Calculated properties

Ba₂SrS₃ (#164) by PET-OMAD-S (machine-learned potential) → elastic stiffness c44 35.39 GPa, Poisson's ratio from the Hill-averaged bulk and shear moduli 0.267, longitudinal sound speed in the polycrystalline material 4.388 km/s, transverse sound velocity v_t of the polycrystalline aggregate 2.474 km/s, Θ_D (elastic) 263.5 K
CaGa₃Al (#107) by SevenNet-0 (machine-learned potential) → elastic stiffness c44 7.34 GPa, Poisson's ratio from the Hill-averaged bulk and shear moduli 0.417, longitudinal sound speed in the polycrystalline material 3.733 km/s, transverse sound velocity v_t of the polycrystalline aggregate 1.405 km/s, Θ_D (elastic) 172.1 K
IrNiCuAl (#216) by PBEsol → elastic stiffness c44 128.9 GPa, Poisson's ratio from the Hill-averaged bulk and shear moduli 0.358
Cd2GeSiSb4 (I-4) by PBEsol → elastic stiffness c44 30.38 GPa, Poisson's ratio from the Hill-averaged bulk and shear moduli 0.299, longitudinal sound speed in the polycrystalline material 3.780 km/s, transverse sound velocity v_t of the polycrystalline aggregate 2.025 km/s, Θ_D (elastic) 215.8 K
Ti₆TaAlC₄ (#187) by PET-MAD-S 1.6 (machine-learned potential) → elastic stiffness c44 61.97 GPa, Poisson's ratio from the Hill-averaged bulk and shear moduli 0.284, longitudinal sound speed in the polycrystalline material 6.910 km/s, transverse sound velocity v_t of the polycrystalline aggregate 3.798 km/s, Θ_D (elastic) 537.5 K
Ga₂Al₂AsSb₃ (#156) by PET-OMat-S (machine-learned potential) → elastic stiffness c44 24.04 GPa, Poisson's ratio from the Hill-averaged bulk and shear moduli 0.254, estimated Vickers hardness (empirical correlation) 4.282 GPa, longitudinal sound speed in the polycrystalline material 4.330 km/s, transverse sound velocity v_t of the polycrystalline aggregate 2.486 km/s, Θ_D (elastic) 268.6 K
Cd₇S₅SeTe (#160) by MACE-MPA-0 (machine-learned potential) → elastic stiffness c44 26.32 GPa, Poisson's ratio from the Hill-averaged bulk and shear moduli 0.326, longitudinal sound speed in the polycrystalline material 3.914 km/s, transverse sound velocity v_t of the polycrystalline aggregate 1.991 km/s, Θ_D (elastic) 235.9 K
LaCo₂Al (#166) by PET-OMat-S (machine-learned potential) → elastic stiffness c44 23.71 GPa, Poisson's ratio from the Hill-averaged bulk and shear moduli 0.313, longitudinal sound speed in the polycrystalline material 4.355 km/s, transverse sound velocity v_t of the polycrystalline aggregate 2.273 km/s, Θ_D (elastic) 284.7 K
B₇N₄P₃ (#119) by PET-OMAD-S (machine-learned potential) → elastic stiffness c44 248.5 GPa, Poisson's ratio from the Hill-averaged bulk and shear moduli 0.170, estimated Vickers hardness (empirical correlation) 31.87 GPa, longitudinal sound speed in the polycrystalline material 12.67 km/s, transverse sound velocity v_t of the polycrystalline aggregate 7.990 km/s, Θ_D (elastic) 1306 K
PdNi₈ (#139) by EAM (force field) → elastic stiffness c44 110.2 GPa, Poisson's ratio from the Hill-averaged bulk and shear moduli 0.310, longitudinal sound speed in the polycrystalline material 5.429 km/s, transverse sound velocity v_t of the polycrystalline aggregate 2.847 km/s, Θ_D (elastic) 421.4 K
BaWS₄ (#141) by PET-MAD-S 1.6 (machine-learned potential) → elastic stiffness c44 9.11 GPa, Poisson's ratio from the Hill-averaged bulk and shear moduli 0.347, longitudinal sound speed in the polycrystalline material 3.193 km/s, transverse sound velocity v_t of the polycrystalline aggregate 1.548 km/s, Θ_D (elastic) 162.8 K
ZrVBr6 (P-31m) by rVV10 → elastic stiffness c44 3.96 GPa, ω_max(Γ) of the simulation cell 256.8 1/cm, largest local magnetic moment (spin contribution) 2.384 μ_B, Poisson's ratio from the Hill-averaged bulk and shear moduli 0.287
LiZn₂AlSe₄ (#121) by MACE-MPA-0 (machine-learned potential) → elastic stiffness c44 33.50 GPa, Poisson's ratio from the Hill-averaged bulk and shear moduli 0.292, longitudinal sound speed in the polycrystalline material 4.332 km/s, transverse sound velocity v_t of the polycrystalline aggregate 2.346 km/s, Θ_D (elastic) 271.9 K
Ti₃Rh (#225) by HSEsol (remark: not the ground state) → elastic stiffness c44 66.63 GPa, largest local magnetic moment (spin contribution) 1.557 μ_B, Poisson's ratio from the Hill-averaged bulk and shear moduli 0.294, longitudinal sound speed in the polycrystalline material 6.343 km/s, transverse sound velocity v_t of the polycrystalline aggregate 3.427 km/s, Θ_D (elastic) 458.9 K
Mg₃GeS₄ (#121) by SevenNet-0 (machine-learned potential) (remark: doubtful: the cell is unstable against strain in DFT) → elastic stiffness c44 2.15 GPa, Poisson's ratio from the Hill-averaged bulk and shear moduli 0.449, longitudinal sound speed in the polycrystalline material 4.627 km/s, transverse sound velocity v_t of the polycrystalline aggregate 1.411 km/s, Θ_D (elastic) 164.9 K
VWCr₂ (#225) by LDA → elastic stiffness c44 88.72 GPa, Poisson's ratio from the Hill-averaged bulk and shear moduli 0.321, longitudinal sound speed in the polycrystalline material 6.253 km/s, transverse sound velocity v_t of the polycrystalline aggregate 3.212 km/s, Θ_D (elastic) 462.5 K
MgYPt₂ (#225) by PBEsol → elastic stiffness c44 35.92 GPa, free-carrier plasma energy averaged over all directions 6.925 eV, ρ × λ (directional average) 8.794 10⁻¹⁶ Ω m², Poisson's ratio from the Hill-averaged bulk and shear moduli 0.410, longitudinal sound speed in the polycrystalline material 3.651 km/s, transverse sound velocity v_t of the polycrystalline aggregate 1.426 km/s
HfSi₃C₄ (#115) by GFN1-xTB (tight binding) (remark: doubtful: the cell is unstable against strain in DFT) → elastic stiffness c44 27.25 GPa, Poisson's ratio from the Hill-averaged bulk and shear moduli 0.354, longitudinal sound speed in the polycrystalline material 6.793 km/s, transverse sound velocity v_t of the polycrystalline aggregate 3.226 km/s, Θ_D (elastic) 465.6 K
PdRuF₆ (#148) by SevenNet-0 (machine-learned potential) → elastic stiffness c44 24.22 GPa, Poisson's ratio from the Hill-averaged bulk and shear moduli 0.171, longitudinal sound speed in the polycrystalline material 2.769 km/s, transverse sound velocity v_t of the polycrystalline aggregate 1.744 km/s, Θ_D (elastic) 236.0 K
Hf₂Ti₂C (#164) by MACE-MPA-0 (machine-learned potential) → elastic stiffness c44 33.13 GPa, Poisson's ratio from the Hill-averaged bulk and shear moduli 0.325, longitudinal sound speed in the polycrystalline material 4.474 km/s, transverse sound velocity v_t of the polycrystalline aggregate 2.280 km/s, Θ_D (elastic) 295.8 K
SrAg₂Al₂ (#139) by PET-MAD-S 1.6 (machine-learned potential) → elastic stiffness c44 24.67 GPa, Poisson's ratio from the Hill-averaged bulk and shear moduli 0.325, longitudinal sound speed in the polycrystalline material 4.116 km/s, transverse sound velocity v_t of the polycrystalline aggregate 2.095 km/s, Θ_D (elastic) 248.5 K
Ta₄Mo (#87) by PET-OMAD-S (machine-learned potential) → elastic stiffness c44 46.53 GPa, Poisson's ratio from the Hill-averaged bulk and shear moduli 0.375, longitudinal sound speed in the polycrystalline material 4.044 km/s, transverse sound velocity v_t of the polycrystalline aggregate 1.808 km/s, Θ_D (elastic) 235.4 K
HfZrMoRh (#216) by HSE06 → elastic stiffness c44 61.94 GPa, Poisson's ratio from the Hill-averaged bulk and shear moduli 0.300, longitudinal sound speed in the polycrystalline material 5.128 km/s, transverse sound velocity v_t of the polycrystalline aggregate 2.742 km/s, Θ_D (elastic) 351.0 K
Mg₂PdAl (#194) by EAM (force field) → elastic stiffness c44 18.88 GPa, Poisson's ratio from the Hill-averaged bulk and shear moduli 0.367, longitudinal sound speed in the polycrystalline material 4.760 km/s, transverse sound velocity v_t of the polycrystalline aggregate 2.183 km/s, Θ_D (elastic) 269.5 K